Calculated properties

| Crystal | Space group | Case | Theory | Remark | Result |
|---|---|---|---|---|---|
| AgZnAlF₆ | P-31c, #163 | In incorporated on the Zn sublattice | r2SCAN with HSE06 band edges | further charges may be stable | classical barrier for nonradiative hole capture in charge state -1 0.47 eV |
| Ra₂In₂O₅ | Ima2, #46 | vanadium incorporated on the In sublattice, crystallographic site 4b, atomic coordinates (0.25, 0.56, 0.02) | r2SCAN with HSE06 band edges | further charges may be stable | classical barrier for nonradiative hole capture in charge state +1 0.18 eV; PL band maximum ħω_max for radiative capture of a VBM hole in charge state +1 0.79 eV |
| WO2Cl2 | Pmc21 | Nb on W's site | r2SCAN+rVV10 with HSE06 band edges | - | classical barrier for electron capture by multiphonon emission at a center of charge 0 0.10 eV |
| rhombohedral Ba₂BiSbO₆ | - | Pb incorporated on the Bi sublattice | r2SCAN with HSE06 band edges | - | classical barrier for electron capture by multiphonon emission at a center of charge 0 0.69 eV |
| HfTiO4 | P-1 | Nb on Hf's site | r2SCAN with HSE06 band edges | - | classical barrier for nonradiative hole capture in charge state 0 4.33 eV |
| Ti3Sn7O20 | Cmmm | Nb on Ti's site, site 4l at 0 0.5 0.3 | r2SCAN with HSE06 band edges | further charges may be stable | classical barrier for nonradiative hole capture in charge state 0 1.86 eV |
| TiGe₂O₆ | C2/c, #15 | vanadium incorporated on the Ti sublattice | r2SCAN with HSE06 band edges | further charges may be stable | classical barrier for nonradiative hole capture in charge state 0 0.62 eV |
| LiC₂O₂ | C2/m, #12 | F incorporated on the O sublattice, site multiplicity 4, Wyckoff letter i, coordinates 0.19, 0, 0.13 | r2SCAN with HSE06 band edges | - | classical barrier for nonradiative hole capture in charge state 0 0.08 eV |
| Hf₇TiO₁₆ | P1, #1 | Nb incorporated on the Hf sublattice, on the 1a site, fractional coordinates 0.48, 0.48, 0.5 | r2SCAN with HSE06 band edges | further charges may be stable | classical barrier for nonradiative hole capture in charge state 0 4.65 eV |
| BaAgP₃O₉ | P2₁2₁2₁, #19 | Ba interstitial | r2SCAN with HSE06 band edges | further charges may be stable | classical barrier for nonradiative hole capture in charge state +1 0.99 eV |
| Ba3(BO3)As | P63/mmc | N on O's site | r2SCAN with HSE06 band edges | further charges may be stable | classical barrier for electron capture by multiphonon emission at a center of charge 0 0.47 eV |
| lutetium pyrogermanate (Lu₂Ge₂O₇) | P-1, #2 | Sb incorporated on the Ge sublattice, site multiplicity 2, Wyckoff letter i, coordinates 0.23, 0.94, 0.35 | r2SCAN with HSE06 band edges | - | classical barrier for nonradiative hole capture in charge state -1 0.34 eV |